DFT results

TiSnSSe3 [Cm] | rVV10 (remark: doubtful) | mean density of states in a window of roughly ±0.4 eV centred on E_F 0.367 states/eV per atom